First-principles data

We ran r2SCAN on TiNb2B2 (No. 127) and found that its avg. Bader vol. (Ti) is 10.1 Å³, its avg. Bader vol. (Nb) is 14.2 Å³ and its avg. Bader vol. (B) is 11.4 Å³.